Simulation summary

Within r2SCAN+rVV10, AlN(0001) with every outermost Al singly capped (OH:H2O = 3:1), following OH → Br ligand exchange at 9.0 nm⁻² (1.00 nm² cell) (remark: a rebuilt layer, which a real surface needn't reach; the polar slab has an unscreened field; the starting surface has a lower form) is found to have a mean Bader charge before the modification (surface Al bonded to 1 Br of the added atoms) of 2.52 e, a mean Bader charge after the modification (surface Al bonded to 1 Br of the added atoms) of 2.48 e, a mean length of the intact back bonds to N before the modification (surface Al bonded to 1 Br of the added atoms) of 1.894 Å and a mean length of the intact back bonds to N after the modification (surface Al bonded to 1 Br of the added atoms) of 1.890 Å.